## bare Ir(111) slab, surface Ir atom (bonded to 9 Ir, and to Cl and Ti of the adsorbate; 0.1 Å above the adsorbate-free surface's top heavy atom) beside intact adsorbed TiCl4, adsorption density 0.98 nm⁻²
r2SCAN ΔSCF on r2SCAN+rVV10 geometries results
remark: its lab check passed, but had no case like this
core-level Ir 4f7/2 binding energy (from the Fermi level, calibrated to one measured line): 60.55 eV
core-level Ir 4f7/2 binding-energy shift (relative to the substrate's own line): -0.25 eV
initial-state part of the Ir 4f7/2 shift (relative to the substrate's own line): -0.31 eV
final-state (screening) part of the Ir 4f7/2 shift (relative to the substrate's own line): 0.06 eV